Calculated properties

Q: What does LDA give for a perovskite SrTiO3/BaZrO3 (001) superlattice (3 and 1 cation planes in turn, stress-free) (remark: not checked against measurements)?
A: The excess energy over a mechanical mixture of 0.75 perovskite SrTiO3 and 0.25 perovskite BaZrO3 is 109.2 meV per formula unit.